Computed values

According to HSE06, TiLi₂Cl₆ (space group P3̄1m) has a calculated min. direct gap of 3.44 eV. According to r²SCAN, CaPd2As (space group Pnma) has a magnetic moment per atom of 0.00 μ_B/atom. At the r²SCAN level, Cu₄Zr₃Si₂ (space group P6̄2m) shows a ρ_calc of 7.00 g/cm^3, an E_hull (compound itself excluded from the hull) of -13 meV/atom, an atomization energy per atom of 5.23 eV atom⁻¹ and an electronic density of states at the Fermi level N(EF) of 0.37 per eV per atom. At the r2SCAN+U level, MoW₄O₁₂ (space group P1) shows a volume of 12.5 Å3/atom. According to r²SCAN, iron diboride (space group Pnma) has a lattice thermal conductivity along the most conductive direction at 300 K (BTE, r2SCAN) of 57.04 W m-1 K-1 and a fraction of bulk lattice thermal conductivity retained at a grain size of 50 nm at 300 K (r2SCAN) of 39.5 %. According to HSE06, SrHF₃ (space group Pnma) has a calculated bandgap energy of 9.75 eV. According to r²SCAN, Ni₄Fe₃H (space group I4mm) has a volume of 10.0 Å3/atom. At the r2SCAN+rVV10 level, vanadium ditelluride (space group P3̄m1) shows a largest atom-resolved magnetic moment of 1.57 μ_B, a magnetization of 0.00 T, a magnitude of the spin polarisation of the Fermi-level density of states of 0.00 % and an E(lowest non-FM order) − E(FM) of -6 meV per magnetic atom. At the r2SCAN+D4 level, tetrafluorobenzene (space group P2₁/c) shows a shear modulus of elasticity of 4 GPa and an E of 11 GPa. At the r2SCAN+rVV10 with the gap of HSE06, with independent particles level, chalcopyrite silver aluminium selenide (space group I4̄2d) (gap: HSE06, wavelength: 193, period: 100, width: 30, height: 300) shows a real part of the film's complex refractive index at 193 nm of 2.40 and an imaginary part of the film's refractive index at 193 nm of 1.55. At the r2SCAN+rVV10 level, Pt₂KSe₃ (space group R3̄m) shows a ρ_calc of 7.41 g/cm^3, an E_hull (compound itself excluded from the hull) of -37 meV/atom and an atomization energy per atom of 4.24 eV atom⁻¹. According to HSE06, InCa₃SbO₇ (space group I4mm) has a calculated min. direct gap of 3.98 eV, a ρ_calc of 4.71 g/cm^3 and an E_hull (compound itself excluded from the hull) of 198 meV/atom. At the at 0 K, r2SCAN level, AlSmSrO₄ (space group I4mm) shows a maximum rij^S of 4.40 pm/V, a highest ratio of constant-strain n³r to relative permittivity along the field of 2.07 pm/V and a clamped n³r along the optimal direction of 35.0 pm/V. According to r²SCAN, ZnNi₂O₅ (space group C2/m) has a shear modulus of elasticity of 31 GPa and an E of 84 GPa. According to r2SCAN+rVV10, fcc Pr (space group Fm-3m) has a compression modulus of 32 GPa. Measurements on Pr (P63/mmc) find a bulk modulus of 30.2 GPa (piston-cylinder compression). At the PBEsol, from the optical spectrum level, Zr3S (space group Cmcm) (wavelength: 633, thickness: 10) shows an ωp,intra of 2.72 eV.